DFT results

With r2SCAN+rVV10, we obtain for CoN2F2 in P-3m1 a ΔEf of -1.31 eV/atom. Measurements on CdS (P63mc) find a formation enthalpy of -162 kJ/mol (298 K). With r2SCAN+rVV10, we obtain for CdS in I4/m a ΔEf of -0.65 eV/atom. Calculations on SrNi3(CO3)4 in R32 with r2SCAN+U yield a ΔEf of -1.73 eV/atom. With DFT-r2SCAN, we obtain for ScMgGe in P-62m a ΔEf of -0.58 eV/atom.